| crystal | space group | case | functional | a-axis length [Å] | c lattice constant [Å] | average distance from the impurity site to the 10 nearest atoms [Å] | relative change in volume per atom [%] |
|---|---|---|---|---|---|---|---|
| FeAlGe | P4/nmm | Ga replacing Al (Ga_Al), 1 out of 8 | PBEsol | 3.919 | 5.460 | 2.658 | 0.073 |